Simulation summary

Within DFT-r2SCAN, AgCNS (C2/c) is found to have an average distance between each Ag atom and its closest neighbour of 2.123 angstrom.